As1 C2 Hf4 Se1 [P-6m2], (11-20) surface plane, 8.5-Å-thick slab | rev-vdW-DF2 | density of states within about 0.2 eV of the Fermi level: 0.462 states/eV per atom
Y5Au4Al [P4/mmm], (110) surface, 10.1 Å film | DFT (r2SCAN) (remark: doubtful) | density of states within about 0.2 eV of the Fermi level: 0.736 states/eV per atom
Fe1 Ga2 Y8 [C2/m], (1 1 0) surface plane, 4.8-Å-thick slab | DFT (r2SCAN) | density of states within about 0.2 eV of the Fermi level: 0.959 states/eV per atom
Ta5WMo4 [P4/mmm] | DFT (r2SCAN) | density of states within about 0.2 eV of the Fermi level: 0.693 states/eV per atom
Au1 Pt2 Zn6 [C2/m], (0 1 0) surface plane, 5.7-Å-thick slab | DFT-PBEsol (remark: doubtful) | density of states within about 0.2 eV of the Fermi level: 0.394 states/eV per atom
Au1 Ba2 La1 [P4mm], (1 1 0) surface plane, 11.1-Å-thick slab | WC | density of states within about 0.2 eV of the Fermi level: 1.254 states/eV per atom
Fe3C-type Pt3Si, (1 0 0) surface plane, 8.3-Å-thick slab | hybrid DFT (HSE06) | density of states within about 0.2 eV of the Fermi level: 0.297 states/eV per atom
ordered Ta0.5Nb0.5C [I41/amd], (1 0 1) surface plane, 11.9-Å-thick slab | OFR2 | density of states within about 0.2 eV of the Fermi level: 0.321 states/eV per atom
C3 Nb1 Ti2 [P-3m1], (10-10) surface plane, 10.7-Å-thick slab | hybrid DFT (HSE06) | density of states within about 0.2 eV of the Fermi level: 0.172 states/eV per atom
Co1 Ni1 [C2/m], (0 0 1) surface plane, 15.1-Å-thick slab | DFT (r2SCAN) | density of states within about 0.2 eV of the Fermi level: 0.940 states/eV per atom | spin polarisation near the Fermi level: -70.69 % | largest spin moment on one atom: 1.941 μB
Al1 Ti3 Zn1 [Cmcm], (1 1 0) surface plane, 7.6-Å-thick slab | vdW-DF-cx | density of states within about 0.2 eV of the Fermi level: 1.199 states/eV per atom
As2 S1 Sc3, (10-10) surface slab, around 10 Å thick, {211} surface in the parent cubic setting, substitutional Bi on the outermost Sc sites | DFT (LDA) | density of states within about 0.2 eV of the Fermi level: 0.273 states/eV per atom